Computed values

| compound | symmetry | functional | remark | ω_max(Γ) [cm-1] |
|---|---|---|---|---|
| tetragonal Au4LaY | P4/mmm | MACE-MPA-0 (machine-learned potential) | without LO-TO splitting | 146 |